monoclinic tungsten trioxide (#14), +1% uniaxial strain parallel to [100] by GGA-PBE => calculated energy gap 1.31 eV; vs experiment: WO3 (P21/c): band gap = 2.7 eV (n-type)